At the r²SCAN level, near-interface V_O, SiO$_{2}$ on Si-strained Si$_{0.5}$Ge$_{0.5}$(001) (distance to interface 2 = 3.0 Å, in a-SiO$_{2}$, Si coordination number 2) (remark: one site in one model; shallow levels aren't counted) shows an equilibrium defect charge state across the full band gap of Si$_{0.5}$Ge$_{0.5}$ of 0.00 e.